DFT results

According to DFT-r2SCAN, V2RhCo [P4/mmm] (at the lattice parameters of V2RhPt) has a density of states within about 0.2 eV of the Fermi level of 1.228 states/eV per atom and a mean Fermi velocity of 3.254 10⁵ m/s.